Q: What does r2SCAN+rVV10 give for Ca(OH)Cl·4H2O (No. 2)?
A: The ΔE_f is -1.4 eV per atom.

Task: estimate the r2SCAN+U result for FeCuLa2O6 (No. 12).
Answer: ΔE_f -2.6 eV per atom